First-principles data

With GGA-PBEsol, we obtain for Ca4GeMg4Sn3 (space group I4mm) an average volume per atom of 26 Å^3/atom. With PET-MAD-S 1.6 (machine-learned potential), we obtain for GeHfZn2 (space group P4/mmm) a formation energy of -0.4 eV atom⁻¹. With DFT-LDA, we obtain for I6Pb2V (space group C2/m) a formation energy of -0.9 eV atom⁻¹. Calculations on hexagonal tantalum diboride (+2.4% biaxial strain in the (10-10) plane, other dimensions held) with r²SCAN yield a nearest-neighbor distance averaged over all atoms of 2.007 Å, a distance from tantalum to the closest atom in its first coordination shell of 2.461 Å and a distance from tantalum to the furthest atom in its first coordination sphere of 2.483 Å. With HSE, we obtain for Nb3Rh (space group Fm-3m) a lowest optical phonon frequency at Γ (imaginary shown as negative) of 171.9 cm-1. With HSE, we obtain for Li2CuBi (space group Cmcm) an arithmetic mean of the Voigt and Reuss shear moduli of 19.76 GPa, a Young's modulus E in the Hill approximation of 48.93 GPa, a Poisson's ratio (Voigt–Reuss–Hill average) of 0.238, a longitudinal sound speed in the polycrystalline material of 3.113 km/s, a polycrystalline shear wave velocity of 1.825 km/s and a Debye temperature from elastic constants of 221.7 K. Calculations on AsRu2SiY (space group I4mm) with AM05 yield a formation energy of -0.9 eV atom⁻¹. Calculations on Ag2I4InTl (space group P2/m) with GGA-PBEsol (remark: without LO-TO splitting) yield a highest optical phonon frequency at Γ of 98 cm-1.